crystal; system; functional; remark; energy of the transition state less that on the clean surface, both relative to the gas [eV]
reaction HCOOH* → HCO* + OH* on Ru(0001) precovered with 1.3 chd per nm²; 1.59 nm² cell, chd: 1,3-cyclohexadiene; rev-vdW-DF2; "this method missed its lab check on clean surfaces' barriers; the search may have missed a lower arrangement of the layer; the clean surface's cell may differ in width"; -0.04
the reaction SiH3CH3* → CH3* + SiH3* on Si-terminated Mo3Si(110) precovered with 7.4 Br per nm²; 1.35 nm² cell; rev-vdW-DF2; "this method missed its lab check on clean surfaces' barriers; it binds differently on the clean surface"; 1.57
the reaction TaI5* → TaI4* + I* on Al-terminated Al3Ta(110) precovered with 3.6 CH3CH(CH2)CH3 per nm²; 1.4 nm² cell; optB88-vdW//rev-vdW-DF2; "the same calculation in rev-vdW-DF2 missed its lab check on clean surfaces' barriers; the layer rearranges into a higher form than its reference, and a lower one may exist; it binds differently on the clean surface"; 1.67
the reaction Si2Cl6* → SiCl2SiCl3* + Cl* on Si-terminated PtSi(011) (axes b < a < c) precovered with 3.8 PF3 per nm²; 1.58 nm² cell; r2SCAN+rVV10//rev-vdW-DF2; "the same calculation in rev-vdW-DF2 missed its lab check on clean surfaces' barriers; the layer has a lower arrangement that the search missed; the surface itself rearranges; DFT didn't follow the whole path; it binds differently on the clean surface"; 0.33
the reaction Ti(N(CH3)2)2Cl2* → Ti(CH3NCH2)(N(CH3)2)Cl2* + H* on Si-terminated C54-TiSi2(111) precovered with 13.9 H per nm²; 1.36 nm² cell; r2SCAN+rVV10//rev-vdW-DF2; "the same calculation in rev-vdW-DF2 missed its lab check on clean surfaces' barriers; the surface itself rearranges; may include a further rebuilding of the surface; it binds differently on the clean surface"; 1.29
the reaction cyclo[C(CHCH2)CHCHCHCH]* → cyclo[C(CCH2)CHCHCHCH]* + H* on Ru/Si-terminated CsCl-type RuSi(110) precovered with 14.4 Si per nm²; 0.97 nm² cell; RPBE//rev-vdW-DF2; "the barrier may be too high, as the path starts above the reactants' lowest state; the surface itself rearranges; the layer rearranges into a higher form than its reference, and a lower one may exist"; 0.29
CH3CH(CH3)OH* → CH3CH(CH3)O* + H* on Mo(110) precovered with 4.5 N(CH3)2/nm²; supercell area of 1.12 nm²; r2SCAN+rVV10//rev-vdW-DF2; "the same calculation in rev-vdW-DF2 missed its lab check on clean surfaces' barriers; the layer rearranges into a higher form than its reference, and a lower one may exist; it binds differently on the clean surface"; 0.85
TiF4(ads) → TiF3(ads) + F(ads) on Al-terminated Al3Ti(110), C2H5-precovered at 5.7 nm⁻²; supercell area of 1.4 nm²; rev-vdW-DF2; "this method missed its lab check on clean surfaces' barriers; the barrier may be too high, as the path starts above the reactants' lowest state; the saddle has no imaginary mode on a rigid slab; the layer rearranges into a higher form than its reference, and a lower one may exist"; 1.37